Simulation summary

yttrium orthoscandate (Pnma)
functional: evGW0
calculated energy gap: 7.49 eV
experiment: YScO3 (phase not stated): band gap 5.8 eV (film, co-sputtered on Ge)

ordered Ag2CdGe0.25Si0.75S4 (I-4m2)
functional: r2SCANh
calculated energy gap: 1.92 eV

rock-salt ScN (Fm-3m)
functional: hybrid DFT (HSE06)
calculated energy gap: 0.91 eV
experiment: band gap 0.9 eV

Ga3Nb12O36Sc (Cm)
functional: r2SCANh
calculated energy gap: 3.94 eV

BaAs2S4 (Cc)
functional: HSEsol
calculated energy gap: 2.77 eV

barium fluorogermanate (R-3m)
functional: hybrid DFT (HSE06)
calculated energy gap: 8.56 eV

Dy2B4O9 (P-1)
functional: hybrid DFT (HSE06)
remark: 4f levels left out
calculated energy gap: 7.52 eV

perovskite sodium magnesium trifluoride (Pnma)
functional: hybrid DFT (HSE06)
calculated energy gap: 9.41 eV